Compound	Space group	Case	Method	Result
SrZnO2	R-3m, #166	at a pressure of 3 GPa	r²SCAN	min. optical phonon freq. at Γ (imag. as negative) 118.6 cm^-1
AlB2P3	P3m1, #156	-	r²SCAN	min. optical phonon freq. at Γ (imag. as negative) 123.2 cm^-1; isotropic average of the lattice thermal conductivity tensor at 300 K 84.10 W/(m K); lattice thermal conductivity perpendicular to the c axis at 300 K 95.58 W/(m K); lattice thermal conductivity κ_L along c at 300 K 61.13 W/(m K); isotropic average of the lattice thermal conductivity tensor at 300 K in the absence of isotopic disorder 86.50 W/(m K)
B3As2Sb	Imm2, #44	-	r²SCAN	min. optical phonon freq. at Γ (imag. as negative) 147.3 cm^-1; isotropic average of the lattice thermal conductivity tensor at 300 K 283.6 W/(m K); isotropic average of the lattice thermal conductivity tensor at 300 K in the absence of isotopic disorder 353.9 W/(m K)
CsLiZrF6	P312, #149	-	r²SCAN	min. optical phonon freq. at Γ (imag. as negative) 47.95 cm^-1; mean clamped-ion dielectric constant 1.991; orientationally averaged refractive index in the long-wavelength limit 1.411; Δn (n_e − n_o) -0.002